Computed values

ScPd3Al2 in P4/mmm by r2SCAN → electric field gradient Vzz at Sc -2.54 ×10²¹ V/m², asymmetry parameter of the electric field gradient at Sc 0.00, abs(CQ) for Sc 13.5 MHz, highest NQR transition frequency for Sc 2.90 MHz, electric field gradient Vzz at Al 0.24 ×10²¹ V/m², asymmetry parameter of the electric field gradient at Al 0.00
ZrCo4Ag in F-43m by r2SCAN → electric field gradient Vzz at Zr 0.00 ×10²¹ V/m², electric field gradient Vzz at Co -3.27 ×10²¹ V/m², asymmetry parameter of the electric field gradient at Co 0.00, abs(CQ) for Co 33.2 MHz, highest NQR transition frequency for Co 7.11 MHz, electric field gradient Vzz at Ag 0.00 ×10²¹ V/m²
CaYIrO6 in P-31c by r2SCAN → electric field gradient Vzz at O 6.15 ×10²¹ V/m², asymmetry parameter of the electric field gradient at O 0.42, abs(CQ) for O 3.81 MHz, highest NQR transition frequency for O 1.11 MHz
Ni21B6Sb2 in Fm-3m by r2SCAN → electric field gradient Vzz at B 0.30 ×10²¹ V/m², asymmetry parameter of the electric field gradient at B 0.00, abs(CQ) for B 0.297 MHz, highest NQR transition frequency for B 0.148 MHz, electric field gradient Vzz at Sb 0.00 ×10²¹ V/m²
Sc4Ti2Sn3C3 in C2/c by r2SCAN → electric field gradient Vzz at Ti 3.20 ×10²¹ V/m², asymmetry parameter of the electric field gradient at Ti 0.34, abs(CQ) for Ti 19.1 MHz, highest NQR transition frequency for Ti 4.05 MHz
MgPt2Cu in Cmmm by r2SCAN → electric field gradient Vzz at Mg -0.63 ×10²¹ V/m², asymmetry parameter of the electric field gradient at Mg 0.01, abs(CQ) for Mg 3.05 MHz, highest NQR transition frequency for Mg 0.914 MHz, electric field gradient Vzz at Cu 1.05 ×10²¹ V/m², asymmetry parameter of the electric field gradient at Cu 0.10
K2CaI4 in Pbam by r2SCAN+rVV10 → electric field gradient Vzz at K -0.89 ×10²¹ V/m², asymmetry parameter of the electric field gradient at K 0.94, abs(CQ) for K 1.30 MHz, highest NQR transition frequency for K 0.737 MHz, electric field gradient Vzz at Ca -1.40 ×10²¹ V/m², asymmetry parameter of the electric field gradient at Ca 0.55
K6GaAs3 in P21/m by r2SCAN+rVV10 → electric field gradient Vzz at Ga 14.0 ×10²¹ V/m², asymmetry parameter of the electric field gradient at Ga 0.20, abs(CQ) for Ga 57.9 MHz, highest NQR transition frequency for Ga 29.1 MHz
NiP2TeO8 in P-1 by r2SCAN+U → electric field gradient Vzz at Ni -9.38 ×10²¹ V/m², asymmetry parameter of the electric field gradient at Ni 0.18, abs(CQ) for Ni 36.7 MHz, highest NQR transition frequency for Ni 18.5 MHz, electric field gradient Vzz at Te -39.0 ×10²¹ V/m², asymmetry parameter of the electric field gradient at Te 0.14
ScInGeBr6 in P312 by r2SCAN+rVV10 → electric field gradient Vzz at Sc -0.23 ×10²¹ V/m², asymmetry parameter of the electric field gradient at Sc 0.00, abs(CQ) for Sc 1.22 MHz, highest NQR transition frequency for Sc 0.262 MHz, electric field gradient Vzz at In -0.58 ×10²¹ V/m², asymmetry parameter of the electric field gradient at In 0.00
Ti2V3C4 in C2/m by r2SCAN → electric field gradient Vzz at Ti -3.93 ×10²¹ V/m², asymmetry parameter of the electric field gradient at Ti 0.54, abs(CQ) for Ti 23.5 MHz, highest NQR transition frequency for Ti 4.87 MHz
C13H8F2N4S in C2/c by r2SCAN+rVV10 → electric field gradient Vzz at S 22.9 ×10²¹ V/m², asymmetry parameter of the electric field gradient at S 0.39, abs(CQ) for S 38.3 MHz, highest NQR transition frequency for S 19.7 MHz, electric field gradient Vzz at F 27.6 ×10²¹ V/m², asymmetry parameter of the electric field gradient at F 0.19